LAK on r2SCAN geometries predicts that an O atom (bonded to 3 Ga at 1.85 to 2.04 Å) in amorphous Ga-Zn oxide (Ga:Zn = 5:1) (defect-free, quenched sample 7) (remark: such values missed their lab check; a learned potential made the glass) has a ¹⁷O QCC (C_Q) of 5.93 MHz. r2SCAN predicts that an O atom (bonded to 1 In and 2 Ga; 3.63 Å from the defect) (the higher in coupling of 2 such) at an O vacancy (charge 0; the missing O was bonded to 3 Ga; nearest metals Ga at 1.4 Å, Ga at 1.6 Å, Ga at 2.8 Å, Ga at 3.2 Å and Ga at 3.4 Å) in amorphous oxide of In and Ga in the atomic ratio 1:5 (remark: such values missed their lab check; a learned potential made the glass) has a ¹⁷O QCC (C_Q) of 5.27 MHz and a quadrupolar asymmetry parameter ηQ of 0.44. LAK on r2SCAN geometries gives an O atom (bonded to 2 In and 1 Ga; to 3 In and 1 Ga without the defect; 3.48 Å from the defect) at an O vacancy (charge 0; the missing O was bonded to 4 In; nearest metals In at 2.0 Å, In at 2.1 Å, In at 2.5 Å, In at 2.7 Å and Ga at 3.4 Å) in non-crystalline In–Ga–Zn oxide with [In]:[Ga]:[Zn] = 4:1:1 (remark: such values missed their lab check; a learned potential made the glass; the sign means little, as η is near 1) a ¹⁷O QCC (C_Q) of 3.30 MHz. HSE06 on r2SCAN geometries predicts that an O atom (bonded to 1 In, 2 Ga and 1 Zn; to 2 Ga and 1 Zn without the defect; 2.00 Å from the defect) at an O vacancy with one H 3.3 Å away (charge -1; as H on metal; the missing O was bonded to 2 Ga and 1 Zn; the metals nearest to the vacant site are In at 1.5 Å, Ga at 1.8 Å, Zn at 2.1 Å, In at 3.2 Å and Ga at 3.3 Å) in non-crystalline In–Ga–Zn oxide with [In]:[Ga]:[Zn] = 1:2:1 (remark: such values missed their lab check; a learned potential made the glass; metals trap two of the electrons, and in HSE06 such forms are almost never as stable as charge +1) has a ¹⁷O QCC (C_Q) of 3.60 MHz. r2SCAN predicts that an O atom (bonded to 2 Ga and 1 Zn; 2.74 Å from the defect) at an O vacancy with one H 3.0 Å away (charge -1; as H on metal; the missing O was bonded to 2 Ga and 1 Zn; the metals nearest to the vacant site are Zn at 1.8 Å, In at 2.0 Å, In at 2.5 Å, Ga at 3.3 Å and Ga at 3.5 Å) in non-crystalline In–Ga–Zn oxide with [In]:[Ga]:[Zn] = 2:3:1 (remark: such values missed their lab check; a learned potential made the glass; metals trap two of the electrons, and in HSE06 such forms are almost never as stable as charge +1; includes a lasting rearrangement of the glass) has a ¹⁷O QCC (C_Q) of 4.71 MHz and a quadrupolar asymmetry parameter ηQ of 0.70. r2SCAN with semicore states predicts that an O atom (bonded to 2 In and 2 Zn at 2.01 to 2.13 Å) in non-crystalline In–Ga–Zn oxide with [In]:[Ga]:[Zn] = 2:1:3 (pristine, quenched model 7) (remark: such values missed their lab check; a learned potential made the glass; the sign means little, as η is near 1) has a ¹⁷O QCC (C_Q) of -0.90 MHz. r2SCAN predicts that an O atom (of a hydroxyl; neighbours Ga at 1.84 Å (which has 4 O), Zn at 1.89 Å (4 O); H at 0.987 Å; 0.99 Å from the defect) at interstitial H (charge +1; as a hydroxyl; nearest metals Zn at 2.4 Å, Ga at 2.5 Å, Ga at 2.8 Å, Ga at 2.8 Å and Ga at 2.9 Å) in amorphous Ga-Zn oxide (Ga:Zn = 2:1) (remark: such values missed their lab check; a learned potential made the glass; includes a lasting rearrangement of the glass) has a ¹⁷O QCC (C_Q) of 6.65 MHz and a quadrupolar asymmetry parameter ηQ of 0.74. r2SCAN with semicore states gives an O atom (bonded to 3 In and 1 Zn at 2.01 to 2.19 Å) in amorphous oxide of In and Zn in the atomic ratio 2:1 (pristine, quenched model 4) (remark: such values missed their lab check; a learned potential made the glass) a ¹⁷O QCC (C_Q) of 1.27 MHz. LAK on r2SCAN geometries predicts that an O atom (bonded to 3 Ga at 1.84 to 1.90 Å) (the higher in coupling of 2 such) in amorphous Ga2O3 (a-Ga2O3) (pristine, quenched model 6) (remark: such values missed their lab check; a learned potential made the glass) has a ¹⁷O QCC (C_Q) of 4.85 MHz. r2SCAN with semicore states predicts that an O atom (bonded to 2 In and 1 Ga at 1.84 to 2.08 Å) in amorphous oxide of In and Ga in the atomic ratio 2:1 (pristine, quenched model 6) (remark: such values missed their lab check; a learned potential made the glass) has a ¹⁷O QCC (C_Q) of 5.19 MHz. r2SCAN predicts that an O atom (bonded to 2 In and 1 Ga; 3.38 Å from the defect) at interstitial H (charge -1; as H on metal; nearest metals In at 1.8 Å, In at 2.8 Å, Zn at 2.9 Å, Ga at 3.2 Å and In at 3.2 Å) in non-crystalline In–Ga–Zn oxide with [In]:[Ga]:[Zn] = 10:1:1 (remark: such values missed their lab check; a learned potential made the glass; usually not the lowest form at this charge; includes a lasting rearrangement of the glass) has a ¹⁷O QCC (C_Q) of 4.93 MHz and a quadrupolar asymmetry parameter ηQ of 0.64. LAK on r2SCAN geometries gives an O atom (bonded to 2 In, 1 Ga and 1 Zn; 3.29 Å from the defect) at interstitial H (charge -1; as a hydroxyl; nearest metals Ga at 2.4 Å, Ga at 2.5 Å, Ga at 2.6 Å, Ga at 3.0 Å and In at 3.1 Å) in non-crystalline In–Ga–Zn oxide with [In]:[Ga]:[Zn] = 1:4:1 (remark: such values missed their lab check; a learned potential made the glass; metals trap two of the electrons, and in HSE06 such forms are almost never as stable as charge +1; the sign means little, as η is near 1) a ¹⁷O QCC (C_Q) of -1.87 MHz.